We ran WC on TiIn₃ (I4/mmm, no. 139) and found that its calculated electronic band gap is 0.0 eV.
When CaB₂Se₄ (Cccm, no. 66) (fixed CaB₂S₄ cell) is calculated with HSE06, the calculated electronic band gap is 1.9 eV.
When ordered In₀.₄Al₀.₆P₀.₈Sb₀.₂ (R3m, no. 160) (+2% equibiaxial strain in (112̄0)) is calculated with HSE06, the calculated electronic band gap is 0.9 eV.
When YScSi₂O₇ (C2, no. 5) is calculated with GW (G0W0@PBE), the calculated electronic band gap is 7.7 eV.
We ran HISS on Cu4TiTe4 (I-42m) and found that its calculated electronic band gap is 1.7 eV.
When ordered Ge₀.₃₇₅Si₀.₆₂₅ (R3m, no. 160) (fixed Sn₃Si₅ cell) is calculated with r2SCAN, the calculated electronic band gap is 0.5 eV.
When TiNbNi (I4mm) is calculated with AM05, the calculated electronic band gap is 0.0 eV.
When Au₂HgSiS₃Se (Cm, no. 8) is calculated with HSE06, the calculated electronic band gap is 1.6 eV.